| crystal | symmetry | method | result |
|---|---|---|---|
| La₁₀Si₁₇ | Imm2, orthorhombic | r2SCAN | lanthanum 5d occupation number per atom 2.3; occupied La 5d band center relative to the Fermi level -2.34 eV; lanthanum 4f occupation number per atom 0.2; occupied La 4f band center relative to the Fermi level -1.74 eV; silicon 3p occupation number per atom 2.8; occupied Si 3p band center relative to the Fermi level -3.23 eV |
| Na4CaCl6 | Cmcm | r2SCAN | chlorine 3p occupation number per atom 5.8; occupied Cl 3p band centre relative to the VBM -1.08 eV |